- gas-phase ligand exchange CuI + Al(N(CH3)2)3 → Cu(N(CH3)2) + Al(N(CH3)2)2I: ωB97X-D3(BJ) r(Cu–N) for the bond formed in the first product 1.83 angstrom, Mayer bond index for the Cu-N bond formed in the first product 0.94, q_Hirshfeld(Cu) in product 1 0.36 e, Al-I distance (new bond, second product) 2.46 angstrom, MBO(Al–I) for the new bond in the second product 1.13, Hirshfeld atomic charge of Al in the second reaction product 0.52 e
- the product complex of the gas-phase ligand exchange Cu(iPr-amd) + SiH(CH3)3 → CuH + Si(CH3)3(N(C(CH3)(NCH(CH3)2))(CH(CH3)2)), singlet; iPr-amd: N,N'-diisopropylacetamidinate: ωB97X-D3(BJ) Cu-N bond length (bond that breaks during the reaction) 1.96 angstrom, Mayer bond order (MBO) of the Cu–N bond cleaved during the reaction 0.42, Si-H bond length (bond that breaks during the reaction) 4.14 angstrom, Mayer bond order (MBO) of the Si–H bond cleaved during the reaction 0.00, d(Cu–H) for the bond formed by the reaction 1.52 angstrom, Mayer bond order of the Cu–H bond formed in the reaction 0.98